Calculated properties

## Hf3Sn3N8 in R-3m, No. 166, neutral N vacancy (VN) (next to 2 Hf and 2 Sn), pure-element reservoirs, 28-atom supercell
PET-OMat-S (machine-learned potential) results
formation energy: 1.37 eV

## TaN in P-62m
DFT (PBEsol) results
lattice constant a: 5.185 Å
lattice constant c: 2.897 Å
experiment: a = 5.191, c = 2.906 Å (ε, hexagonal)

## alpha-Ga2O3 in R-3c
HSE06@PBE results
theoretical smallest direct gap: 4.615 eV
experiment: smallest direct gap = 5.3 eV (α (corundum))

## CuPt-ordered GaAs0.5Sb0.5(11-20) surface, thickness t = 6.2 Å
DFT (PBEsol) results
surface energy: 0.61 J/m²